Simulation summary

| Compound | Space group | Theory | Result |
|---|---|---|---|
| ScFe12 | I4/mmm | DFT (r2SCAN) | Sc-site V<sub>zz</sub> -1.08 ×10²¹ V/m²; asymmetry parameter η of the Sc EFG tensor 0.00; Sc NQCC (absolute value) 5.73 MHz; Sc NQR frequency ν<sub>NQR</sub> (highest line) 1.23 MHz |
| CsRb2KTe2O6 | #150 | DFT (r2SCAN) | Te-site V<sub>zz</sub> -37.3 ×10²¹ V/m²; asymmetry parameter η of the Te EFG tensor 0.00; O-site V<sub>zz</sub> 10.7 ×10²¹ V/m²; asymmetry parameter η of the O EFG tensor 0.15; O NQCC (absolute value) 6.61 MHz; O NQR frequency ν<sub>NQR</sub> (highest line) 1.97 MHz |
| SrNiSnAs | No. 63 | DFT (r2SCAN) | Sr-site V<sub>zz</sub> 2.19 ×10²¹ V/m²; asymmetry parameter η of the Sr EFG tensor 0.54; Sr NQCC (absolute value) 16.1 MHz; Sr NQR frequency ν<sub>NQR</sub> (highest line) 2.63 MHz; Ni-site V<sub>zz</sub> -1.28 ×10²¹ V/m²; asymmetry parameter η of the Ni EFG tensor 0.42 |
| Zr4SnSe8 | R-3m | r2SCAN+rVV10 | Sn-site V<sub>zz</sub> -0.91 ×10²¹ V/m²; asymmetry parameter η of the Sn EFG tensor 0.00 |
| Ag4P2S7 | C2/c | DFT (r2SCAN) | P-site V<sub>zz</sub> 2.78 ×10²¹ V/m²; asymmetry parameter η of the P EFG tensor 0.33 |
| ScPd<sub>2</sub>Zn<sub>10</sub> | No. 69 | DFT (r2SCAN) | Sc-site V<sub>zz</sub> -1.34 ×10²¹ V/m²; asymmetry parameter η of the Sc EFG tensor 0.85; Sc NQCC (absolute value) 7.11 MHz; Sc NQR frequency ν<sub>NQR</sub> (highest line) 1.41 MHz; Pd-site V<sub>zz</sub> -6.60 ×10²¹ V/m²; asymmetry parameter η of the Pd EFG tensor 0.69 |
| TaW3 | Cmcm | DFT (r2SCAN) | Ta-site V<sub>zz</sub> 2.74 ×10²¹ V/m²; asymmetry parameter η of the Ta EFG tensor 0.65; Ta NQCC (absolute value) 210 MHz; Ta NQR frequency ν<sub>NQR</sub> (highest line) 42.9 MHz |
| BaCaAgF<sub>7</sub> | No. 14 | DFT (r2SCAN) | Ca-site V<sub>zz</sub> 2.07 ×10²¹ V/m²; asymmetry parameter η of the Ca EFG tensor 0.36; Ca NQCC (absolute value) 2.05 MHz; Ca NQR frequency ν<sub>NQR</sub> (highest line) 0.432 MHz |
| BaSn2Bi | Cmcm | r2SCAN+rVV10 | Bi-site V<sub>zz</sub> 64.7 ×10²¹ V/m²; asymmetry parameter η of the Bi EFG tensor 0.58; Bi NQCC (absolute value) 660 MHz; Bi NQR frequency ν<sub>NQR</sub> (highest line) 107 MHz |
| NaBiCl<sub>4</sub> | No. 15 | r2SCAN+rVV10 | Na-site V<sub>zz</sub> 0.198 ×10²¹ V/m²; asymmetry parameter η of the Na EFG tensor 0.18; Na NQCC (absolute value) 0.499 MHz; Na NQR frequency ν<sub>NQR</sub> (highest line) 0.251 MHz; Bi-site V<sub>zz</sub> -8.05 ×10²¹ V/m²; asymmetry parameter η of the Bi EFG tensor 0.65 |
| KBa2ReO6 | P21/c | DFT (r2SCAN) | K-site V<sub>zz</sub> 0.87 ×10²¹ V/m²; asymmetry parameter η of the K EFG tensor 0.67; K NQCC (absolute value) 1.27 MHz; K NQR frequency ν<sub>NQR</sub> (highest line) 0.683 MHz; Ba-site V<sub>zz</sub> -7.04 ×10²¹ V/m²; asymmetry parameter η of the Ba EFG tensor 0.08 |
| VNi<sub>15</sub>Ge<sub>4</sub> | No. 123 | DFT (r2SCAN) | V-site V<sub>zz</sub> 1.65 ×10²¹ V/m²; asymmetry parameter η of the V EFG tensor 0.00; V NQCC (absolute value) 2.07 MHz; V NQR frequency ν<sub>NQR</sub> (highest line) 0.443 MHz |
| Ta<sub>2</sub>GaC | No. 166 | DFT (r2SCAN) | Ta-site V<sub>zz</sub> 6.35 ×10²¹ V/m²; asymmetry parameter η of the Ta EFG tensor 0.05; Ta NQCC (absolute value) 487 MHz; Ta NQR frequency ν<sub>NQR</sub> (highest line) 104 MHz; Ga-site V<sub>zz</sub> -14.8 ×10²¹ V/m²; asymmetry parameter η of the Ga EFG tensor 0.02 |
| Na<sub>2</sub>RaSnS<sub>4</sub> | No. 121 | r2SCAN+rVV10 | Na-site V<sub>zz</sub> 1.88 ×10²¹ V/m²; asymmetry parameter η of the Na EFG tensor 0.00; Na NQCC (absolute value) 4.72 MHz; Na NQR frequency ν<sub>NQR</sub> (highest line) 2.36 MHz; Ra-site V<sub>zz</sub> -10.1 ×10²¹ V/m²; asymmetry parameter η of the Ra EFG tensor 0.00 |
| Ba<sub>2</sub>PtO<sub>4</sub> | No. 139 | DFT (r2SCAN) | Ba-site V<sub>zz</sub> -1.85 ×10²¹ V/m²; asymmetry parameter η of the Ba EFG tensor 0.00; Ba NQCC (absolute value) 10.6 MHz; Ba NQR frequency ν<sub>NQR</sub> (highest line) 5.28 MHz |
| CH<sub>5</sub>N<sub>3</sub> | No. 19 | r2SCAN+rVV10 | C-site V<sub>zz</sub> -3.93 ×10²¹ V/m²; asymmetry parameter η of the C EFG tensor 0.12 |
| Au<sub>5</sub>Si | No. 8 | DFT (r2SCAN) | Si-site V<sub>zz</sub> 1.55 ×10²¹ V/m²; asymmetry parameter η of the Si EFG tensor 0.86 |
| CaZn<sub>2</sub>Sb<sub>2</sub> | No. 164 | r2SCAN+rVV10 | Ca-site V<sub>zz</sub> 0.171 ×10²¹ V/m²; asymmetry parameter η of the Ca EFG tensor 0.00; Ca NQCC (absolute value) 0.168 MHz; Ca NQR frequency ν<sub>NQR</sub> (highest line) 0.036 MHz; Zn-site V<sub>zz</sub> 0.98 ×10²¹ V/m²; asymmetry parameter η of the Zn EFG tensor 0.00 |
| Ba<sub>8</sub>FeNb<sub>6</sub>O<sub>24</sub> | No. 12 | r2SCAN+U | Fe-site V<sub>zz</sub> 18.6 ×10²¹ V/m²; asymmetry parameter η of the Fe EFG tensor 0.21 |
| KLiBeH<sub>4</sub> | No. 11 | DFT (r2SCAN) | K-site V<sub>zz</sub> 1.29 ×10²¹ V/m²; asymmetry parameter η of the K EFG tensor 0.75; K NQCC (absolute value) 1.87 MHz; K NQR frequency ν<sub>NQR</sub> (highest line) 1.02 MHz; Li-site V<sub>zz</sub> -0.083 ×10²¹ V/m²; asymmetry parameter η of the Li EFG tensor 0.34 |
| ZrPt<sub>5</sub>Al | No. 123 | DFT (r2SCAN) | Zr-site V<sub>zz</sub> -2.39 ×10²¹ V/m²; asymmetry parameter η of the Zr EFG tensor 0.00; Zr NQCC (absolute value) 10.2 MHz; Zr NQR frequency ν<sub>NQR</sub> (highest line) 3.06 MHz; Al-site V<sub>zz</sub> 0.19 ×10²¹ V/m²; asymmetry parameter η of the Al EFG tensor 0.00 |
| LaCr4Am3O12 | Pm | r2SCAN+U | La-site V<sub>zz</sub> 15.0 ×10²¹ V/m²; asymmetry parameter η of the La EFG tensor 0.41; La NQCC (absolute value) 74.9 MHz; La NQR frequency ν<sub>NQR</sub> (highest line) 15.8 MHz |
| C20H12MnN2O4 | C2/c | r2SCAN+rVV10 | N-site V<sub>zz</sub> -7.98 ×10²¹ V/m²; asymmetry parameter η of the N EFG tensor 0.18; N NQCC (absolute value) 3.94 MHz; N NQR frequency ν<sub>NQR</sub> (highest line) 3.13 MHz; Mn-site V<sub>zz</sub> -1.78 ×10²¹ V/m²; asymmetry parameter η of the Mn EFG tensor 0.21 |
| CuGa<sub>3</sub> | No. 123 | DFT (r2SCAN) | Cu-site V<sub>zz</sub> 0.31 ×10²¹ V/m²; asymmetry parameter η of the Cu EFG tensor 0.00; Cu NQCC (absolute value) 1.66 MHz; Cu NQR frequency ν<sub>NQR</sub> (highest line) 0.830 MHz |